At the r2SCAN+rVV10//rev-vdW-DF2 level, the reaction CH3OH* → CH3* + OH* on Si-terminated C54-TiSi2(111) (remark: not checked against measurements) shows a reaction energy (each species adsorbed separately) of -1.37 eV. At the rev-vdW-DF2 level, CH2NCH2* → CH2NCH* + H* on the Si-terminated tetragonal MoSi2(112) surface (remark: not checked against measurements) shows a reaction energy (each species adsorbed separately) of 0.30 eV.